First-principles data

With PBEsol+DMFT, we obtain for LaTiN2 (R-3m) a maximum PM-phase persistent d-shell moment of 0.039 μ_B, a largest instantaneous d-electron local moment of 1.317 μ_B and a m*/m_band of 1.041.
With PBEsol+DMFT, we obtain for Nb2P3 (P-6m2) a maximum PM-phase persistent d-shell moment of 0.120 μ_B, a largest instantaneous d-electron local moment of 1.721 μ_B and a m*/m_band of 1.095.